Compound; Symmetry; Theory; Result
L21 Ni2MnGa; -; optB86b-vdW; volume per atom 11.9 Å3/atom
CaMn2O4; Pbcm; r2SCANh; formation enthalpy -2.50 eV atom⁻¹
CoBr2; P-3m1; DFT-LDA; volume per atom 20.2 Å3/atom
LuCo3B2; P6/mmm; rev-vdW-DF2; total magnetic moment per atom 0.00 μB/atom